DFT results

* O vacancy with added F near the interface of amorphous HfO2 on monolayer MoS2, 1.1 angstroms inside the HfO₂ (amorphous) from interface 1: HISS (remark: one site in one model; shallow levels aren't counted) stable charge state across the band gap of monolayer MoS₂ 1 e